Calculations on the reaction MoCp(CO)2(NO)* → MoCp(CO)2* + NO* on Mo(110) precovered with 9.1 CO per nm² (surface cell area 1.75 nm²) with harmonic transition-state theory on optB88-vdW//rev-vdW-DF2 (remark: the same calculation in rev-vdW-DF2 missed its lab check on clean surfaces' barriers; an adsorbed state may be short-lived; the barrier may be too high, as the path starts above the reactants' lowest state; the saddle has no imaginary mode on a rigid slab; a lower path, on which other bonds change too, may exist; may be too fast, as any rise to the separated fragments isn't counted) yield a log10 of the forward rate coefficient in s⁻¹ at 200 °C of -5.3, a log10 of the forward rate coefficient in s⁻¹ at 300 °C of -2.0 and a log10 of the forward rate coefficient in s⁻¹ at 400 °C of 0.4.
With harmonic transition-state theory on optB88-vdW//rev-vdW-DF2, we obtain for the reaction HI* → H* + I* on Ir(111) precovered with 1.9 hfac per nm² (1.61 nm² cell, hfac: hexafluoroacetylacetonate) (remark: the same calculation in rev-vdW-DF2 missed its lab check on clean surfaces' barriers; the saddle is mainly another motion than the bond's breaking) a log10 of the forward rate coefficient in s⁻¹ at 200 °C of 12.0, a log10 of the forward rate coefficient in s⁻¹ at 300 °C of 12.1, a log10 of the forward rate coefficient in s⁻¹ at 400 °C of 12.2 and a log₁₀(k_−1/s⁻¹), reverse step, per site with θ = 1 for each reacting adsorbate, T = 300 °C of 0.0.